Calculated properties

LaY2ScO6 [Cm, no. 8] by r2SCAN+D3(BJ) → hole mass (harmonic mean over directions) 1.170 m_e
CsLiSeO4 [F-43m, no. 216] by HSE06 → theoretical widest gap near the Fermi level 6.144 eV, theoretical gap between filled and empty levels 6.144 eV
Mo6CdS8 [R-3, no. 148], O_S (next to 1 Cd and 3 Mo), 1 out of 16 by PBEsol → density of states within about 0.4 eV of the Fermi level 0.506 states/eV per atom
Au2Cu13 [P-1] by EAM (force field) → shear modulus (Hill average) 51.26 GPa, Young's modulus (Hill average) 140.5 GPa, Poisson's ratio (Hill average) 0.371, longitudinal speed of sound in a polycrystal 4.777 km/s, transverse speed of sound in a polycrystal 2.165 km/s, elastic Debye temperature 314.4 K
BaPd4B [Pnma], Pt substituting for Pd (11-fold site), 1 in 16 by PBEsol → density of states within about 0.4 eV of the Fermi level 0.294 states/eV per atom
Ag5Al [Cmmm], (010) surface, 18.1 Å film by PET-MAD-S 1.6 (machine-learned potential) → surface energy 1.01 J/m²
ZrIr7 [Fm-3m, no. 225], neutral H_i, 32-site supercell by r2SCAN → largest shift of a host atom 0.032 Å
NaAcPb2S4 [I4/mmm, no. 139] by PET-OMat-S (machine-learned potential) → lowest optical phonon at the zone centre (negative if imaginary) -27.75 cm⁻¹
IrNiCuAl [F-43m, no. 216] by rVV10 → theoretical band gap 0.00 eV
In5AsSb4 [I-4], (100) surface, 15.2 Å film by HSE06 → ionization potential 4.53 eV
MoW2O8 [Amm2], Nb substituting for W (7-fold site), 1 in 6 by PET-MAD-S 1.6 (machine-learned potential) → substitution energy -2.26 eV
USbSe [P4/nmm, no. 129] by HSEsol → largest spin moment on one atom 2.730 μB [measured: ordered moment = 1.5 μB (ZrSiS type, for U)]